At the r²SCAN level, arsenic on the oxygen site (6-fold site) in KNbO₃ (Amm2) (1 out of 18) shows a net μ_spin per cell of 1 μB and a maximum local spin moment of 0.433 μB.

At the PET-OMat-S (machine-learned potential) level, Li substituting for Mg (next to 12 Mg) in Mg7Sb (Fm-3m) (1 in 28) shows an energy of substitution of -0.20 eV.

According to MS1, a neutral bismuth-site vacancy in PtAuBi₂ (R3̄m) (relative to the pure elements, supercell of 28 atoms) (remark: doubtful: it includes the strain energy of another functional's geometry) has a defect formation enthalpy ΔH_f of 1.69 eV.

At the GGA-PBEsol level, a neutral zirconium-site vacancy in ZrNbGe₂Sb₂ (P4mm) (24 atoms per supercell) shows an electronic density of states near the Fermi level (within about 0.4 eV) of 0.365 states/eV per atom.

At the AM05 level, a neutral nickel-site vacancy (4-fold site) in CuNi₅Te₈ (I4̄m2) (relative to the pure elements, supercell of 28 atoms) (remark: doubtful: it includes the strain energy of another functional's geometry) shows a defect formation enthalpy ΔH_f of 0.28 eV.

According to r²SCAN+rVV10, a neutral scandium-site vacancy (site 1 of 2) in Sc₆O₅ (C2/m) (33 atoms per supercell) has an electronic density of states near the Fermi level (within about 0.4 eV) of 0.446 states/eV per atom.

According to GGA-PBEsol, IrRh5Pt4 (P4/mmm) has an electronic density of states near the Fermi level (within about 0.4 eV) of 1.463 states/eV per atom, a G_Hill of 141.2 GPa, an E_VRH of 366.8 GPa, a C11 of 505.4 GPa, a C12 of 175.5 GPa and a C13 of 232.1 GPa.

At the r²SCAN level, the (101) RbSrSb surface (P4/nmm) (thickness t = 9.3 Å) shows an IP of 2.84 eV.